Ir₃Rh in P6₃/mmc, hexagonal by r²SCAN -> cell volume per atom 14.2 Å^3/atom